1. Mn/Cu(100) surface alloy with 0.25 ML Mn in the top layer: PBEsol (remark: the added element's arrangement is assumed) Cu d-band center relative to EF, topmost layer -2.59 eV, Mn d-band center relative to EF, topmost layer -0.94 eV